Calculations on the surface reaction IrCl(CO)₃_ads → Ir(CO)₃_ads + Cl_ads on Ir(111) with 5.8 × 10¹⁴ cm⁻² of preadsorbed CH₃ (slab area 1.03 × 10⁻¹⁴ cm² per cell) with harmonic transition-state theory on RPBE//rev-vdW-DF2 (remark: no saddle, as the path falls straight to the products; may be too fast, as any rise to the separated fragments isn't counted) yield a log10 of the reaction probability per collision from the gas (300 °C, if the layer doesn't block it) of -10.9. Calculations on the reaction Al(CH3CH(CH2)CH3)3* → Al(CH3CH(CH2)CH3)2* + CH3CH(CH2)CH3* on Al/Sc-terminated Al3Sc(111) precovered with 15.3 Al per nm² (slab area 2.03 × 10⁻¹⁴ cm² per cell) with harmonic transition-state theory on optB88-vdW//rev-vdW-DF2 (remark: the same calculation in rev-vdW-DF2 missed its lab check on clean surfaces' barriers; the surface itself rearranges; the layer rearranges into a higher form than its reference, and a lower one may exist; no saddle, as the path falls straight to the products; may be too fast, as any rise to the separated fragments isn't counted) yield a log10 of the reaction probability per collision from the gas (300 °C) of 0.0. Calculations on the reaction AlH3(N(CH3)3)* → AlH3* + N(CH3)3* on Al-terminated RuAl(100) precovered with 13.0 F per nm² (slab area 1.07 × 10⁻¹⁴ cm² per cell) with harmonic transition-state theory on r2SCAN+rVV10//rev-vdW-DF2 (remark: the same calculation in rev-vdW-DF2 missed its lab check on clean surfaces' barriers; the surface itself rearranges; the layer rearranges into a higher form than its reference, and a lower one may exist; only an estimate, as no saddle converged; may be too fast, as any rise to the separated fragments isn't counted) yield a log10 of the reaction probability per collision from the gas (300 °C, if the layer doesn't block it) of 0.0. Calculations on SiH₂I₂* → SiH₂I* + I* on Br-precovered, Si-terminated tetragonal MoSi₂(112) (6.5 Br/nm²) (slab area 1.24 × 10⁻¹⁴ cm² per cell) with harmonic transition-state theory on optB88-vdW//rev-vdW-DF2 (remark: the same calculation in rev-vdW-DF2 missed its lab check on clean surfaces' barriers; the layer has a lower arrangement that the search missed; the barrier may be too high, as the path starts above the reactants' lowest state; the surface itself rearranges; the layer rearranges into a higher form than its reference, and a lower one may exist) yield a log10 of the reaction probability per collision from the gas (300 °C, if the layer doesn't block it) of -19.0. Calculations on the reaction Rh(CH2CHCH2)(CO)2* → Rh(CH2CCH2)(CO)2* + H* on Si-terminated MnP-type RhSi(011) (axes b < a < c) precovered with 7.6 CH3 per nm² (slab area 1.58 × 10⁻¹⁴ cm² per cell) with harmonic transition-state theory on r2SCAN+rVV10//rev-vdW-DF2 (remark: the same calculation in rev-vdW-DF2 missed its lab check on clean surfaces' barriers; the barrier may be far too high, as the path may not begin at the reactant's lowest pose; the layer rearranges into a higher form than its reference, and a lower one may exist; the search may have missed a lower arrangement of the layer; the barrier may be too low, as DFT didn't follow the whole path; may be too fast, as any rise to the separated fragments isn't counted) yield a log10 of the reaction probability per collision from the gas (300 °C, if the layer doesn't block it) of -15.6. Calculations on the reaction Co(iPr-amd)2* → Co(iPr-amd)* + iPr-amd* on Si-terminated CoSi2(111) precovered with 0.7 iPr-amd per nm² (1.49 nm² cell, iPr-amd: N,N'-diisopropylacetamidinate) with harmonic transition-state theory on RPBE//rev-vdW-DF2 (remark: a lower path may have been missed; only an estimate, as no saddle converged; may be too fast, as any rise to the separated fragments isn't counted; may be bound too weakly, as this method favours another spin) yield a log10 of the reaction probability per collision from the gas (300 °C, if the layer doesn't block it) of -48.6. Calculations on the transfer of one hydrogen atom from SiH₃N(CH₃)₂* to the surface, leaving SiH₂N(CH₃)₂*, on CoSi(100) (Co/Si-terminated, 3.4 preadsorbed CH₂CHCH₂/nm²) (slab area 1.17 × 10⁻¹⁴ cm² per cell) with harmonic transition-state theory on RPBE//rev-vdW-DF2 (remark: the barrier may be too high, as the path starts above the reactants' lowest state; the layer rearranges into a higher form than its reference, and a lower one may exist; may be too fast, as any rise to the separated fragments isn't counted) yield a log10 of the reaction probability per collision from the gas (300 °C, if the layer doesn't block it) of -19.4. Calculations on HCOOH(a) → HCOO(a) + H(a) on Ru(101̄5) precovered with 1.2 2,4-dimethylpentadienyl/nm² (1.69 nm² cell, dmpd: 2,4-dimethylpentadienyl) with harmonic transition-state theory on RPBE//rev-vdW-DF2 (remark: any barrier to entering the layer is left out) yield a log10 of the reaction probability per collision from the gas (300 °C, if the layer doesn't block it) of -0.7. With harmonic transition-state theory on rev-vdW-DF2, we obtain for the reaction Si2H6* → SiH3SiH2* + H* on Rh(111) precovered with 2.5 Me-amd per nm² (1.57 nm² cell, Me-amd: N,N'-dimethylacetamidinate) (remark: this method missed its lab check on clean surfaces' barriers; the saddle has no imaginary mode on a rigid slab; the saddle is mainly another motion than the bond's breaking; further bonds break past the saddle) a log10 of the reaction probability per collision from the gas (300 °C, if the layer doesn't block it) of -3.3. Calculations on the reaction MoO2I2* → MoOI2* + O* on Mo(321) precovered with 12.6 NH per nm² (1.11 nm² cell) with harmonic transition-state theory on rev-vdW-DF2 (remark: this method missed its lab check on clean surfaces' barriers; the barrier may be too high, as the path starts above the reactants' lowest state; the layer rearranges into a higher form than its reference, and a lower one may exist; may be too fast, as any rise to the separated fragments isn't counted) yield a log10 of the reaction probability per collision from the gas (300 °C, if the layer doesn't block it) of 0.0. Calculations on chlorine transfer to the surface (SiCl₂* → SiCl* + Cl*) on Si-terminated Mo₃Si(110) with an initial Si adatom density of 14.8 nm⁻² (slab area 1.35 × 10⁻¹⁴ cm² per cell) with harmonic transition-state theory on rev-vdW-DF2 (remark: this method missed its lab check on clean surfaces' barriers; the layer has a lower arrangement that the search missed) yield a log10 of the reaction probability per collision from the gas (300 °C) of 0.0. With harmonic transition-state theory on RPBE//rev-vdW-DF2, we obtain for Co(CO)₄* dissociation to Co(CO)₃* + CO* on Co-precovered CoAl(110) (Al/Co termination, 17.6 Co adatoms nm⁻²) (slab area 0.91 × 10⁻¹⁴ cm² per cell) (remark: may include the slab's own magnetism; may be too fast, as any rise to the separated fragments isn't counted) a log10 of the reaction probability per collision from the gas (300 °C) of 0.0. With harmonic transition-state theory on optB88-vdW//rev-vdW-DF2, we obtain for the reaction Ni(EtCp)2* → Ni(EtCp)* + (EtCp)* on Al/Ni-terminated NiAl(110) precovered with 11.0 H per nm² (1.64 nm² cell) (remark: the same calculation in rev-vdW-DF2 missed its lab check on clean surfaces' barriers; any barrier to entering the layer is left out; may be too fast, as any rise to the separated fragments isn't counted) a log10 of the reaction probability per collision from the gas (300 °C, if the layer doesn't block it) of -3.0. With harmonic transition-state theory on RPBE//rev-vdW-DF2, we obtain for the reaction Cu(P(CH3)3)(Cp)* → Cu(Cp)* + P(CH3)3* on Al-terminated θ-CuAl2(001) precovered with 3.3 (Cp) per nm² (1.83 nm² cell) (remark: the barrier may be far too high, as the path may not begin at the reactant's lowest pose; the layer rearranges into a higher form than its reference, and a lower one may exist; the search may have missed a lower arrangement of the layer; may be too fast, as any rise to the separated fragments isn't counted) a log10 of the reaction probability per collision from the gas (300 °C, if the layer doesn't block it) of -30.6.